{"compound": "Y2ScPdGa3Ge2", "space_group": "Amm2", "method": "r²SCAN", "colour CIELAB (L*)": 77, "colour CIELAB (a*)": 3, "colour CIELAB (b*)": -4, "colour CIELAB (C*)": 5}
{"compound": "TiVCr", "space_group": "Cmcm, no. 63", "method": "r²SCAN", "mean Bader charge (Ti) [e]": 0.95, "mean Bader charge (V) [e]": 0.03, "mean Bader charge (Cr) [e]": -0.98}